First-principles data

Y2ThSi12O4 [R-3m], temperature: 300 by r2SCAN -> maximum directional lattice thermal conductivity at 300 K from the Boltzmann transport equation with r2SCAN 24.07 W/m·K, Tr(κ_L)/3 of the isotopically pure material at 300 K (BTE, r2SCAN functional) 19.17 W/m·K, four-phonon scattering fraction for heat-carrying modes at 300 K from the Boltzmann transport equation with r2SCAN 5.7 %, phonon MFP at 50% of cumulative κ_L at 300 K from the Boltzmann transport equation with r2SCAN 40.7 nm, a-axis lattice thermal conductivity at 300 K (r2SCAN, phonon BTE) 24.07 W/m·K, κ_L along b at 300 K (r2SCAN, phonon BTE) 24.07 W/m·K
wurtzite AlP, carriers: holes by PBEsol, with HSE06's band energies -> full-matrix-element hole mobility along the axis where it is largest 120 cm2/V·s, ab-plane hole mobility μ_h for tetragonal, trigonal or hexagonal symmetry 120 cm2/V·s, c-axis hole mobility (tetragonal, trigonal or hexagonal crystal) 82 cm2/V·s, μ(m*_DOS/m_0)^(3/2) for holes 100 cm2/V·s, hole momentum relaxation time 60 fs, thermopower magnitude at a hole density of 10¹⁸ cm⁻³ from the same model 460 μV/K